zinc blende GaAs (space group F-43m), Pd_Ga, charge 0, spin 3/2, about Td symmetry, nucleus: Ga with 4 As at 2.45 Å, 8.01 Å from the atom with the most spin, mean of 12 alike; hybrid DFT (HSE06) (remark: the ground state is unsure); spin density integrated over the atom's Voronoi cell: 0.007 electrons; local s-channel spin population (PAW-sphere projection): 0.001 electrons; p-orbital spin population in the atom's PAW sphere: 0.005 electrons; atomic d spin population ρd (PAW sphere): 0.001 electrons
rutile SnO2 (space group P42/mnm), Zn on Sn's site next to a vacancy of O, charge +1, spin 1/2, about Cs symmetry, nucleus: Sn with 6 O at 2.01 to 2.08 Å, 4.72 Å from the atom with the most spin; hybrid DFT (HSE06); spin density integrated over the atom's Voronoi cell: 0.000 electrons
4H-SiC (space group P63mc), P on Si's site next to interstitial F, 4H polytype, charge +1, spin 1/2, on the quasi-cubic site of Si, about C1 symmetry, nucleus: Si with 4 C at 1.86 to 1.90 Å, 1.9 Å from the atom with the most spin; PBEsol on HSE06 geometries (remark: this charge is never the stable one); spin density integrated over the atom's Voronoi cell: 0.003 electrons
zinc-blende SiGe (space group F-43m), Ni on Si's site, an ordered alloy, charge -2, spin 1, about C3v symmetry, nucleus: Si with 4 Ge at 2.40 Å, 7.84 Å from the atom with the most spin, mean of 6 alike; r2SCAN on HSE06 geometries; spin density integrated over the atom's Voronoi cell: 0.012 electrons
HfSiO4 (space group I41/amd), Bi_Hf, charge 0, spin 1/2, about D2d symmetry, nucleus: Si with 4 O at 1.62 to 1.63 Å, 3.03 Å from the atom with the most spin, mean of 2 alike; r2SCAN on HSE06 geometries; spin density integrated over the atom's Voronoi cell: 0.004 electrons
monoclinic HfO2 (space group P21/c), Ta_Hf-Sn_Hf associate, charge 0, spin 1/2, about C1 symmetry, nucleus: Ta with 7 O at 1.92 to 2.21 Å, part of the defect, 3.45 Å from the atom with the most spin; DD-PBE0 on HSE06 geometries (remark: this charge is never the stable one); spin density integrated over the atom's Voronoi cell: 0.088 electrons
antiferrodistortive TiSrO3, Cr_Ti, charge -1, spin 3/2, about C1 symmetry, nucleus: Ti with 6 O at 1.91 to 2.02 Å, 3.88 Å from the atom with the most spin, mean of 3 alike; DD-PBE0 on HSE06 geometries (remark: some of the distortion may be the host's own; its structure isn't quite that of the measured centre); spin density integrated over the atom's Voronoi cell: 0.013 electrons
alpha-Al2O3 (space group R-3c), Pt on Al's site, charge +2, spin 1/2, about C1 symmetry, nucleus: Pt with 6 O at 1.90 to 1.98 Å, part of the defect and with the most spin; PBEsol on HSE06 geometries; spin density integrated over the atom's Voronoi cell: 0.308 electrons
ZrHfO4 (space group Pc), Y_Hf-W_Hf associate, polar orthorhombic phase, Hf and Zr in alternate (001) planes, charge 0, spin 1/2, about C1 symmetry, nucleus: W with 7 O at 1.89 to 2.25 Å, part of the defect and with the most spin; hybrid DFT (HSE06); spin density integrated over the atom's Voronoi cell: 0.747 electrons; local s-channel spin population (PAW-sphere projection): 0.041 electrons; p-orbital spin population in the atom's PAW sphere: 0.003 electrons; atomic d spin population ρd (PAW sphere): 0.730 electrons
baddeleyite (ZrO2), O_i-Si_Zr associate, charge +1, spin 1/2, about C1 symmetry, nucleus: Si with 6 O at 1.73 to 1.87 Å, part of the defect, 1.85 Å from the atom with the most spin; DD-PBE0 on HSE06 geometries; spin density integrated over the atom's Voronoi cell: -0.006 electrons
zinc-blende InP (space group F-43m), Si on P's site, charge 0, spin 1/2, about Cs symmetry, nucleus: In with 3 P at 2.54 to 2.56 Å and 1 Si at 2.65 Å, 2.65 Å from the atom with the most spin; r2SCAN on HSE06 geometries (remark: sensitive to the k-mesh); spin density integrated over the atom's Voronoi cell: 0.064 electrons
cubic diamond (C), Au_C, charge +1, spin 1, about C3v symmetry, nucleus: C with 4 C at 1.49 to 1.57 Å, 2.6 Å from the atom with the most spin, mean of 6 alike; r2SCAN on HSE06 geometries; spin density integrated over the atom's Voronoi cell: 0.008 electrons